Simulation summary

PBEsol gives Zn2BeSTeSe (C2) a min. optical phonon freq. at Γ (imag. as negative) of 59.22 cm-1, an average ε∞ of 7.279 and an isotropically averaged refractive index n(λ → ∞) of 2.698. PBEsol+SOC gives CuNi7 (Fm-3m) (lattice parameters set to Pd7Cu values) a net magnetic moment μ of 0.58 Bohr magnetons per atom. r2SCAN gives Sr2Au (Cmce) (on the lattice of Ba2Au) a DOS near EF (about ±0.2 eV) of 0.753 states/eV per atom. PBEsol predicts that CoYLa (Immm) (under 8 GPa pressure) (remark: without LO-TO splitting) has an ω_max(Γ) of 212 cm-1. HSE06 gives Ag3MnS4 (I-42m) a cell volume per atom of 22.3 Å³ per atom. In the lab, AgAlTe2 (I-42d) shows a band gap of 2.35 eV (chalcopyrite). DSH predicts that AgAlTe2 (silver aluminum ditelluride) (I-42d) has a calculated electronic band gap of 2.33 eV. HSE06 predicts that CaPtP (P63/mmc) has an E_form of -1.21 eV per atom. rVV10 gives Li2Pb2S3 (C2/m) an average electron effective mass of 0.29 m₀.